Formula; Space group; Theory; Result
PdIBr; P2_1, #4; r2SCAN with spin-orbit coupling; "r2SCAN spin splitting at the valence band maximum 1 meV; r2SCAN-calculated Rashba SOC parameter α of the VB edge 0.05 eV Å; uniaxial share of the spin texture around the valence band maximum, calculated with r2SCAN 56 %; overall single-axis fraction of the VBM spin texture (r2SCAN) 56 %; r²SCAN spin-splitting energy ΔE at the CBM 117 meV"
K2AuBi; Cmcm; r2SCAN with spin-orbit coupling; "r2SCAN spin splitting at the valence band maximum 0.000 meV; r2SCAN-calculated Rashba SOC parameter α of the VB edge 0.00 eV Å; r²SCAN spin-splitting energy ΔE at the CBM 0.000 meV; Rashba parameter at the conduction band minimum (r2SCAN) 0.00 eV Å; valley splitting at the valence band maximum (r2SCAN) 0.000 meV"